First-principles data

compound; space group; method; avg. NN distance at the Se site (3 neighbors) [angstrom]
Ni2CuAuSe8; C2/m, No. 12; r2SCAN+rVV10; 2.430
WTiSn2Se8; C2/m, No. 12; DFT-r2SCAN; 2.656
InGa2Se3; C2/m, No. 12; r2SCAN+D3(BJ); 2.532
CrSeBr; C2/m, No. 12; r2SCAN+rVV10; 2.470
Ni4Mo3WSe16; C2, No. 5; DFT-r2SCAN; 2.474
In5Ga3Se8; Pm; DFT-PBEsol; 2.618
VMo2NbSe8; P2/m, No. 10; DFT-r2SCAN; 2.524